DFT results

Within r²SCAN, tetragonal Cu2MgSnTe4(121) [I-4, no. 82] is found to have a surface energy of 0.40 J m-2.
rhombohedral GaNbO3 [R-3, no. 148] was studied in HSE, where its calculated energy gap equals 1.63 eV.
The (100) surface of GdScO3 [Pnma] was studied in band alignment (HSE06, as a correction to r2SCAN) (remark: edges about 0.3 eV deeper on a face of like energy), where its HSE06 CBO vs. InP equals 3.34 eV, its HSE06 valence band offset (hole barrier) from InP equals 1.49 eV and its lower of the electron and hole barriers from InP (HSE06, most stable facet) equals 1.49 eV.
Within the study of a defect (r2SCAN, against HSE06's band edges), the hydrogen interstitial in orthorhombic SrZn2O3 [Immm, no. 71] is found to have a mid-gap defect formation energy in the most favourable chemical-potential limit of 0.33 eV.
Within r²SCAN, tetragonal ordered Mg0.5Hg0.5S [I-42d, no. 122] is found to have a net magnetization of 0.00 μB per atom.
cubic Ni5S8 [F-43m, no. 216] was studied in r²SCAN, where its mean atomic volume equals 15.9 Å³ per atom.
Within r²SCAN, hexagonal HgTi3N2 [P6_3/mmc, no. 194] is found to have a density of 8.17 g/cm3, an energy relative to competing phases of 17 meV atom⁻¹, a cohesive energy (E_coh) of 5.42 eV per atom and a total density of states (TDOS) at EF of 0.26 per eV per atom.
tetragonal NiGaCrO4 [P4_122, no. 91] was studied in r2SCAN+U, where its density equals 5.74 g/cm3 and its energy relative to competing phases equals -29 meV atom⁻¹.
Zr2CoSi2 [C2/m] was studied in r2SCAN+rVV10, where its bulk modulus K equals 163 GPa.
Within r2SCAN, against HSE06's band edges, the nitrogen interstitial in trigonal Ga2Al4O9 [P-3c1, no. 165] is found to have a depth of the donor charge transition level from the CBM of 4.40 eV, an acceptor charge transition level referenced to the VBM of 3.71 eV and a deepest defect transition level, from the nearer of the VBM and CBM of 2.91 eV.
Sr2V5O9 [P4/mmm] was studied in GGA-PBEsol, where its G equals 131 GPa and its Young's modulus equals 325 GPa.
Within DD-r2SCANH with spin-orbit coupling, orthorhombic AgCd2InS4 [Pmn2_1, no. 31] is found to have a lowest direct band-to-band transition energy minus band gap in DD-r2SCANH of 0.00 eV.
Within r²SCAN, rhombohedral Zn2In2O5 [R3m, no. 160] is found to have a density of 6.30 g/cm3, an energy relative to competing phases of 94 meV atom⁻¹ and a cohesive energy (E_coh) of 4.10 eV per atom.
Within r²SCAN, trigonal Ba3SrNb2O9 [P-3m1, no. 164] is found to have a density of 5.86 g/cm3, an energy relative to competing phases of 8 meV atom⁻¹ and a cohesive energy (E_coh) of 6.27 eV per atom.
Within HSEsol, monoclinic Mg15BeTe8S8 [C2, no. 5] is found to have a calculated energy gap of 3.34 eV.
Within r²SCAN, tetragonal AgHg2GaTe4 [I-42m, no. 121] is found to have a calculated min. direct gap of 0.14 eV.